First-principles data

crystal  space group  functional  BTE-calculated LTC along the a axis at room temperature using r2SCAN [W/(m K)]  lattice thermal cond. κ_latt ∥ b (T = 300 K, r2SCAN, Boltzmann eq.) [W/(m K)]  κ_L along c at room temperature (r2SCAN-BTE) [W/(m K)]  κ-weighted median phonon MFP (r2SCAN, BTE, 300 K) [nm]  isotopically pure average lattice thermal conductivity at room temperature (r2SCAN, BTE) [W/(m K)]  4-phonon to total scattering rate ratio for heat-carrying modes (phonon BTE, r2SCAN, 300 K) [%]
MgZn3O4  Cm  DFT (r2SCAN)  26.59  31.93  26.35  117.8  30.49  8.3
monoclinic strontium gallate  P2₁/m, #11  DFT (r2SCAN)  10.86  8.76  6.80  49.8  8.81  4.2
rhombohedral ordered CdSe₀.₂S₀.₈  R3m, #160  r2SCAN+rVV10  6.64  6.64  5.09  85.2  6.30  37.0
tetragonal In₅CuTe₈  P-42m, #111  r2SCAN+rVV10  2.46  2.46  2.07  47.3  2.35  13.1
tetragonal ordered Mg₀.₅Zn₀.₅Te  P-4m2, #115  DFT (r2SCAN)  12.52  12.52  10.63  198.9  12.37  19.2
NaLiSe  Pnma  r2SCAN+rVV10  3.46  4.01  3.30  14.7  3.76  15.5
orthorhombic ZnSiN2  Pna21  DFT (r2SCAN)  49.51  52.51  61.84  691.2  56.49  3.8
BaCa(CO3)2  P21/m  DFT (r2SCAN)  1.33  1.53  1.04  12.4  1.29  27.3